Task: estimate the r²SCAN+U result for Co2O(PO4) (space group No. 141).
Answer: density of states at the Fermi energy 0.12 per eV per atom

Q: What does r²SCAN give for ScNiAl2 (space group No. 63)?
A: The density of states at the Fermi energy is 0.40 per eV per atom.